Within LDA, the (010) surface of TiNiAl4 in Amm2 (5.9 Å film) is found to have a D(E) averaged from about 0.2 eV below to about 0.2 eV above EF of 0.684 states/eV per atom.